First-principles data

α-cristobalite SiO2(101) with 4.9 single silanols per nm², band of the skeletal bend at CH bonded to two C and Hf (the lower in wavenumber of 2 such; 2 modes per cell) at the reacting site after the step O-Hf(C5H5)(NMe2)2* → O-HfH(C5H5)(NMe2)* + MeN=CH2 (earlier: HfCp(NMe2)3 binds at O-H and loses NMe2 as HNMe2), 1.6 nm² cell; r2SCAN+rVV10 (remark: such values missed their lab check in r2SCAN+rVV10; the product may have lower forms); intensity-weighted ⟨ν̃_harm⟩: 628 cm^-1; harmonic vibrational frequency upon H-to-D isotopic substitution: 554 cm^-1
orthorhombic hafnium dioxide (Pca2_1, #29), complex of an interstitial hydrogen atom and carbon replacing oxygen, charge -1, at a 4-fold site of O, C1 symmetry, local vibrational mode: the highest of 3, mainly a stretch of C-H; r²SCAN; wave number within the harmonic approximation: 2983 cm^-1; ω_harm (defect H → D): 2193 cm^-1; harmonic LVM frequency (defect carbon as ¹³C instead of ¹²C): 2975 cm^-1
hydroxylated hexagonal La2O3(0001), with 10.0 OH per nm², band of the O-H stretch of hydrogen-bonded OH bonded to three La (one mode per cell), 1.2 nm² cell; r2SCAN+rVV10 (remark: such values missed their lab check in r2SCAN+rVV10; one of several forms of this termination); wave number (harmonic): 3085 cm^-1; harmonic vibrational frequency upon H-to-D isotopic substitution: 2252 cm^-1
monoclinic IGZO (P2/m, #10), complex of an interstitial hydrogen atom and an oxygen vacancy, Ga and Zn ordered in rows, charge +1, Cs symmetry, local vibrational mode: the highest of 3, mainly a stretch of Ga-H; PBEsol at r2SCAN's lattice; harmonic mode frequency ω (84-site supercell, Brillouin zone sampled at one point): 1076 cm^-1